hydrogenated amorphous silicon carbide (SiC:H) with 42% H (modelled as Si40C44H60), reaction Si-H + HBr → Si-Br + H2 of one molecule with one Si-H bond, mean over 3 typical bonds by rev-vdW-DF2 on r2SCAN+rVV10 geometries (remark: barely checked against measurements; the glass is a bond-switching model; probably about 0.2 eV too low, to judge by coupled cluster on molecules; a higher saddle may lie on the way; at some sites it includes a lasting rearrangement of the glass) -> transition-state energy relative to the gas-phase molecule and pristine glass 1.56 eV
a-SiO2 with a low mass density, reaction Si-O + NH3 → Si-NH2 + H-O of one molecule with one Si-O bond, at a typical Si–O–Si linkage of 146°, breaking bond 1.61 Å, target Si bonded to 4 O, leaving O to 2 Si by PBE0-D3(BJ) on r2SCAN+rVV10 geometries (remark: barely checked against measurements; the glass is a bond-switching model; probably about 0.2 eV too low, to judge by coupled cluster on molecules) -> transition-state energy relative to the gas-phase molecule and pristine glass 1.69 eV